MoSbBi (I4/mmm) (+1.5% biaxial strain in the (001) plane, other dimensions held) was studied in HSE06+D3(BJ), where its calculated band gap equals 0.00 eV.